Calculated properties

With DFT-r2SCAN, we obtain for O<sub>3</sub>Sc<sub>2</sub> (R-3c) an electron effective mass m<sub>n</sub>* (density of states) of 7.8 m0, an effective density of states in the conduction band at 300 K of 5.5e+20 cm^-3, an energy offset of the second conduction band from the first of 0.00 eV, an effective mass of a hole (m*<sub>h</sub>) of 5.4 m0, a valence band DOS mass of 9.7 m0 and an effective density of states at the valence band edge at 300 K of 7.6e+20 cm^-3.

Calculations on CdO<sub>6</sub>PuRh (P-31c) with DFT-r2SCAN yield an electron effective mass m<sub>n</sub>* (density of states) of 16 m0, an effective density of states in the conduction band at 300 K of 1.6e+21 cm^-3, an E(next same-spin CB) − E(lowest CB) of 0.03 eV, an effective mass of a hole (m*<sub>h</sub>) of 3.0 m0, a valence band DOS mass of 5.3 m0 and an effective density of states at the valence band edge at 300 K of 3.1e+20 cm^-3.

With r²SCAN+rVV10, we obtain for CdCl<sub>6</sub>KNd (P-31c) an electron effective mass m<sub>n</sub>* (density of states) of 1.7 m0, an effective density of states in the conduction band at 300 K of 5.4e+19 cm^-3, an energy offset of the second conduction band from the first of 0.00 eV, an effective mass of a hole (m*<sub>h</sub>) of 12 m0, a valence band DOS mass of 22 m0 and an effective density of states at the valence band edge at 300 K of 2.7e+21 cm^-3.

With r²SCAN+rVV10, we obtain for Na<sub>2</sub>Pb<sub>3</sub>Se<sub>6</sub>Th (C2/m) an electron effective mass m<sub>n</sub>* (density of states) of 0.34 m0, an effective density of states in the conduction band at 300 K of 5e+18 cm^-3, an energy offset of the second conduction band from the first of 0.42 eV, an effective mass of a hole (m*<sub>h</sub>) of 0.50 m0, a valence band DOS mass of 0.48 m0 and an effective density of states at the valence band edge at 300 K of 8.4e+18 cm^-3.

With r²SCAN+U, we obtain for CaO<sub>20</sub>P<sub>4</sub>V<sub>4</sub> (P-1) an electron effective mass m<sub>n</sub>* (density of states) of 5.7 m0, an effective density of states in the conduction band at 300 K of 3.4e+20 cm^-3, an E(next same-spin CB) − E(lowest CB) of 0.00 eV, an absolute energy difference between the majority- and minority-spin conduction band edges of 0.12 eV, an effective mass of a hole (m*<sub>h</sub>) of 16 m0 and a valence band DOS mass of 10 m0.

Calculations on FeO<sub>6</sub>OsRb (P312) with r²SCAN+U yield an electron effective mass m<sub>n</sub>* (density of states) of 1.7 m0, an effective density of states in the conduction band at 300 K of 5.4e+19 cm^-3, an E(next same-spin CB) − E(lowest CB) of 0.27 eV, an effective mass of a hole (m*<sub>h</sub>) of 7.5 m0, a valence band DOS mass of 12 m0 and an effective density of states at the valence band edge at 300 K of 1.1e+21 cm^-3.

With r²SCAN+rVV10, we obtain for Cl<sub>12</sub>Cs<sub>4</sub>Ge<sub>3</sub>Pb (Im-3m) an electron effective mass m<sub>n</sub>* (density of states) of 0.97 m0, an effective density of states in the conduction band at 300 K of 2.4e+19 cm^-3, an energy offset of the second conduction band from the first of 0.00 eV, an effective mass of a hole (m*<sub>h</sub>) of 0.12 m0, a valence band DOS mass of 0.12 m0 and an effective density of states at the valence band edge at 300 K of 1e+18 cm^-3.

With r²SCAN+rVV10, we obtain for BaOTeZn (P3m1) an electron effective mass m<sub>n</sub>* (density of states) of 0.30 m0, an effective density of states in the conduction band at 300 K of 4.1e+18 cm^-3, an energy offset of the second conduction band from the first of 0.91 eV, an effective mass of a hole (m*<sub>h</sub>) of 0.58 m0, a valence band DOS mass of 1.2 m0 and an effective density of states at the valence band edge at 300 K of 3.3e+19 cm^-3.

With r²SCAN+rVV10, we obtain for C<sub>15</sub>H<sub>18</sub>Cl<sub>2</sub>O (C2) an electron effective mass m<sub>n</sub>* (density of states) of 9.1 m0, an effective density of states in the conduction band at 300 K of 6.9e+20 cm^-3, an energy offset of the second conduction band from the first of 0.01 eV, an effective mass of a hole (m*<sub>h</sub>) of 9.7 m0, a valence band DOS mass of 7.8 m0 and an effective density of states at the valence band edge at 300 K of 5.4e+20 cm^-3.

With r²SCAN+rVV10, we obtain for C<sub>7</sub>H<sub>14</sub>O<sub>6</sub> (C2) an electron effective mass m<sub>n</sub>* (density of states) of 4.3 m0, an effective density of states in the conduction band at 300 K of 2.3e+20 cm^-3, an energy offset of the second conduction band from the first of 0.50 eV, an effective mass of a hole (m*<sub>h</sub>) of 38 m0, a valence band DOS mass of 21 m0 and an effective density of states at the valence band edge at 300 K of 2.4e+21 cm^-3.

Calculations on Cd<sub>2</sub>H<sub>2</sub>O<sub>6</sub>S (C2/c) with DFT-r2SCAN yield an electron effective mass m<sub>n</sub>* (density of states) of 0.43 m0, an effective density of states in the conduction band at 300 K of 7e+18 cm^-3, an energy offset of the second conduction band from the first of 2.97 eV, an effective mass of a hole (m*<sub>h</sub>) of 1.8 m0, a valence band DOS mass of 2.8 m0 and an effective density of states at the valence band edge at 300 K of 1.2e+20 cm^-3.

With r²SCAN+rVV10, we obtain for C<sub>14</sub>H<sub>16</sub>N<sub>6</sub>NiO<sub>4</sub>S<sub>2</sub> (P-1) an electron effective mass m<sub>n</sub>* (density of states) of 6.2 m0, an effective density of states in the conduction band at 300 K of 3.9e+20 cm^-3, an E(next same-spin CB) − E(lowest CB) of 0.00 eV, an absolute energy difference between the majority- and minority-spin conduction band edges of 0.00 eV, an effective mass of a hole (m*<sub>h</sub>) of 27 m0 and a valence band DOS mass of 9.2 m0.